With r2SCAN, we obtain for Fe3Pd4 [C2/m, No. 12] a modulus of rigidity of 50 GPa and a Young's modulus of 137 GPa.
With r2SCAN, we obtain for Ca2YTh3Sb6 [C2/m, No. 12] a modulus of rigidity of 35 GPa and a Young's modulus of 88 GPa.
Calculations on Mo2SiB2 [I-4m2] with r2SCAN yield a modulus of rigidity of 169 GPa and a Young's modulus of 422 GPa.
Calculations on AlB2 [P6/mmm] with r²SCAN+rVV10 yield a modulus of rigidity of 127 GPa and a Young's modulus of 312 GPa. In experiments on AlB2 (P6/mmm), the Young's modulus is 412 GPa.